an O vacancy with 2 La substituting for 2 neighboring Hf near the a-HfO₂/a-SiO₂ interface (1.2 Å deep in a-HfO₂, measured from interface 1) was studied in HSE06 (remark: one site in one model; the glass itself may hold the carrier; this method missed its lab check), where its -1/-2 trap level above the valence band edge of amorphous HfO₂ equals 5.51 eV.